First-principles data

The reaction RuCpEt(CO)2 → C9H9O2Ru* + H* (by C-H scission; RuCpEt(CO)2 = dicarbonyl(cyclopentadienyl)(ethyl)ruthenium) at a full inhibitor layer of acetylacetone (enol) (bound by Hacac → C5H7O2* + ½ H2; 2.5 per nm²) on pristine Ru(0001) (surface cell area 1.57 nm², p = 10 Pa) was studied in transition-state theory on optB88-vdW//r2SCAN+rVV10 (remark: not checked against measurements; assumes that the H is carried off; the inhibitors move aside, over an unknown barrier; with estimated vibrations), where its log10 of the net rate per site in s⁻¹, ignoring competing reactions (150 °C) equals -5.6, its log10 of the net rate per site in s⁻¹, ignoring competing reactions (250 °C) equals -5.1 and its log10 of the net rate per site in s⁻¹, ignoring competing reactions (350 °C) equals -4.7.

Within transition-state theory on rev-vdW-DF2//r2SCAN+rVV10, the reaction RuO4 → RuO4* (in which the surface's Si-N bond parts) at a full inhibitor layer of HCOOH (bound by HCOOH + NH2* → CHO2* + NH3; 4.3 per nm²) on amorphous Si3N4 surface with 4.3 NH2 nm⁻² and 4.3 NH nm⁻² (surface cell area 1.16 nm², p = 10 Pa) (remark: not checked against measurements; from a constrained structure, not a true saddle; its edge-sharing tetrahedra may be unusually reactive; one patch of a glass that a learned potential made; other bonds change too; the final products' energy is unknown; the slab has a lower form; with estimated vibrations) is found to have a log10 of the net rate per site in s⁻¹, ignoring competing reactions (150 °C) of -39.7, a log10 of the net rate per site in s⁻¹, ignoring competing reactions (250 °C) of -31.9 and a log10 of the net rate per site in s⁻¹, ignoring competing reactions (350 °C) of -26.6.

The reaction C3H9OSi* + H2O → C3H10OSi + OH* at a full inhibitor layer of (dimethylamino)trimethylsilane (bound by SiMe3(NMe2) + H* → SiC3H9* + C2H7N; 3.0 per nm²) on monoclinic ZrO2(-111), hydroxylated (4.5 bridging OH per nm²) (surface cell area 1.33 nm², p = 10 Pa) was studied in transition-state theory on HSE06-D3(BJ)//r2SCAN+rVV10 (remark: r2SCAN+rVV10 missed its lab check on layers' densities and losses; a higher saddle may lie on the way), where its log10 of the net rate per site in s⁻¹, ignoring competing reactions (150 °C) equals -3.7, its log10 of the net rate per site in s⁻¹, ignoring competing reactions (250 °C) equals -1.9, its log10 of the net rate per site in s⁻¹, ignoring competing reactions (350 °C) equals -1.3 and its log10 of the net rate per site in s⁻¹, ignoring competing reactions (450 °C) equals -1.1.

Within transition-state theory on optB88-vdW//r2SCAN+rVV10, the reaction O-H* + MoCl5 → O-MoCl4* + HCl at a full inhibitor layer of methanesulfonic acid (bound by MeSO3H + OH* → CH3SO3* + H2O; 3.6 per nm²), less one molecule per cell, on amorphous Al2O3 with 7.2 OH per nm² (1.11 nm² cell, gas at 10 Pa) (remark: not checked against measurements; one patch of a glass that a learned potential made; the slab has a lower form; with estimated vibrations) is found to have a log10 of the net rate per site in s⁻¹, ignoring competing reactions (250 °C) of 4.0, a log10 of the net rate per site in s⁻¹, ignoring competing reactions (400 °C) of 3.3 and a log10 of the net rate per site in s⁻¹, ignoring competing reactions (550 °C) of 2.7.